A Si-for-N substitution in wurtzite gallium nitride (spin magnetic moments of 1 and 0 μB in charge states +4 and +3, respectively, metastable in charge state +4) was studied in DD-r2SCAN (remark: it has rearranged away from the named sites; one charge is never the lowest (negative U); the same atoms are lower as another defect; an unsure charge correction; such values missed their lab check), where its reorganisation energy λ for q = +4, starting at the q = +3 equilibrium geometry equals 0.66 eV, its Huang–Rhys factor in charge state +4, starting from the geometry of charge state +3 equals 22, its ħω_eff, charge state q = +4, along the +4/+3 configuration coordinate equals 26 meV, its reorganisation energy λ for q = +3, starting at the q = +4 equilibrium geometry equals 0.69 eV, its Huang–Rhys factor in charge state +3, starting from the geometry of charge state +4 equals 22 and its ħω_eff, charge state q = +3, along the +4/+3 configuration coordinate equals 27 meV.
Within DD-RSH-CAM, Cl on Si's site in diamond cubic Si in Fd-3m (remark: unreliable, as a larger cell changes the relaxation energy greatly) is found to have a relaxation energy for hole capture in charge state 0 of 0.21 eV and a ⟨ħω⟩ (h⁺ capture, initial q = 0) of 28 meV.
Within r2SCAN, the Ge self-interstitial in α-germanium (net spin moment: 0 μB for charge +2, 1 μB for charge +1) (remark: one charge is never the lowest (negative U); one charge would lose its carrier to a band; such values missed their lab check) is found to have a reorganisation energy λ for q = +2, starting at the q = +1 equilibrium geometry of 0.93 eV.
Within r2SCAN, a C interstitial in alpha-aluminum oxide (net spin moment: 1 μB for charge +3, 0 μB for charge +2) (remark: the same atoms are lower as another defect; such values missed their lab check) is found to have a reorganisation energy λ for q = +3, starting at the q = +2 equilibrium geometry of 2.17 eV, a Huang–Rhys factor in charge state +3, starting from the geometry of charge state +2 of 46, a ħω_eff, charge state q = +3, along the +3/+2 configuration coordinate of 42 meV, a reorganisation energy λ for q = +2, starting at the q = +3 equilibrium geometry of 2.68 eV, a Huang–Rhys factor in charge state +2, starting from the geometry of charge state +3 of 45 and a ħω_eff, charge state q = +2, along the +3/+2 configuration coordinate of 55 meV.
Within HISS, an Au-for-Si substitution in β-silicon nitride (spin magnetic moments of 0 and 1 μB in charge states -1 and -2, respectively, metastable in charge state -1) (remark: a lower electronic state was found; such values missed their lab check) is found to have a reorganisation energy λ for q = -1, starting at the q = -2 equilibrium geometry of 0.71 eV, a Huang–Rhys factor in charge state -1, starting from the geometry of charge state -2 of 24, a ħω_eff, charge state q = -1, along the -1/-2 configuration coordinate of 23 meV, a reorganisation energy λ for q = -2, starting at the q = -1 equilibrium geometry of 0.74 eV, a Huang–Rhys factor in charge state -2, starting from the geometry of charge state -1 of 26 and a ħω_eff, charge state q = -2, along the -1/-2 configuration coordinate of 22 meV.
A Se-for-O substitution in IGZO in P2/m (cation-ordered structure, O site coordinated by 2 Ga + 2 Zn (mean distance 2.03 Å), total magnetic moment 0 μB for q = +2 and 1 μB for q = +1) was studied in HSE06 (remark: one charge is never the lowest (negative U); from an extrapolated curve; such values missed their lab check), where its reorganisation energy λ for q = +1, starting at the q = +2 equilibrium geometry equals 2.51 eV.
Within DD-r2SCAN, a Si-site vacancy complexed with a C-for-Si substitution in zinc-blende Si₀.₅Ge₀.₅ (ordered alloy, total magnetic moment 0 μB for q = 0 and 1 μB for q = -1) (remark: the same atoms are lower as another defect; the spin is unsure; a lower electronic state was found; such values missed their lab check) is found to have a reorganisation energy λ for q = 0, starting at the q = -1 equilibrium geometry of 0.20 eV, a Huang–Rhys factor in charge state 0, starting from the geometry of charge state -1 of 20, a ħω_eff, charge state q = 0, along the 0/-1 configuration coordinate of 10 meV, a reorganisation energy λ for q = -1, starting at the q = 0 equilibrium geometry of 0.15 eV, a Huang–Rhys factor in charge state -1, starting from the geometry of charge state 0 of 16 and a ħω_eff, charge state q = -1, along the 0/-1 configuration coordinate of 9 meV.
A Ga-for-Si substitution in 4H-silicon carbide (Si(h) site, total magnetization 1 μ_B (q = 0) and 0 μ_B (q = -1)) was studied in DD-r2SCAN (remark: from an extrapolated curve; such values missed their lab check), where its reorganisation energy λ for q = 0, starting at the q = -1 equilibrium geometry equals 0.21 eV and its Huang–Rhys factor in charge state 0, starting from the geometry of charge state -1 equals 3.6.
Re on Si's site in alpha-quartz SiO2 in P3221 (net spin 2 μB at charge +1 and 1 μB at charge 0) was studied in HSE06 (remark: such values missed their lab check), where its reorganisation energy λ for q = +1, starting at the q = 0 equilibrium geometry equals 1.33 eV, its Huang–Rhys factor in charge state +1, starting from the geometry of charge state 0 equals 48, its ħω_eff, charge state q = +1, along the +1/0 configuration coordinate equals 22 meV, its reorganisation energy λ for q = 0, starting at the q = +1 equilibrium geometry equals 1.50 eV, its Huang–Rhys factor in charge state 0, starting from the geometry of charge state +1 equals 43 and its ħω_eff, charge state q = 0, along the +1/0 configuration coordinate equals 29 meV.
The Hf self-interstitial in monoclinic hafnia in P2₁/c (net spin moment: 0 μB for charge +4, 1 μB for charge +3) was studied in HISS (remark: an unsure charge correction; such values missed their lab check), where its reorganisation energy λ for q = +4, starting at the q = +3 equilibrium geometry equals 0.90 eV, its Huang–Rhys factor in charge state +4, starting from the geometry of charge state +3 equals 20, its ħω_eff, charge state q = +4, along the +4/+3 configuration coordinate equals 38 meV, its reorganisation energy λ for q = +3, starting at the q = +4 equilibrium geometry equals 0.91 eV, its Huang–Rhys factor in charge state +3, starting from the geometry of charge state +4 equals 20 and its ħω_eff, charge state q = +3, along the +4/+3 configuration coordinate equals 38 meV.
Within r2SCAN, Sn on Al's site in wurtzite AlN in P63mc (net spin 0 μB at charge +1 and 1 μB at charge 0) (remark: one charge is never the lowest (negative U); such values missed their lab check) is found to have a reorganisation energy λ for q = +1, starting at the q = 0 equilibrium geometry of 1.14 eV, a Huang–Rhys factor in charge state +1, starting from the geometry of charge state 0 of 25, a ħω_eff, charge state q = +1, along the +1/0 configuration coordinate of 40 meV, a ħω_eff, charge state q = 0, along the +1/0 configuration coordinate of 37 meV and an emission linewidth at 0 K for hole capture by the 0 charge state of 0.57 eV.
A H interstitial in monoclinic zirconium dioxide (spin magnetic moments of 1 and 0 μB in charge states 0 and -1, respectively, metastable in charge state 0) was studied in r2SCAN (remark: one charge is never the lowest (negative U); such values missed their lab check), where its reorganisation energy λ for q = 0, starting at the q = -1 equilibrium geometry equals 1.42 eV, its Huang–Rhys factor in charge state 0, starting from the geometry of charge state -1 equals 37, its ħω_eff, charge state q = 0, along the 0/-1 configuration coordinate equals 34 meV, its reorganisation energy λ for q = -1, starting at the q = 0 equilibrium geometry equals 1.85 eV, its Huang–Rhys factor in charge state -1, starting from the geometry of charge state 0 equals 38 and its ħω_eff, charge state q = -1, along the 0/-1 configuration coordinate equals 46 meV.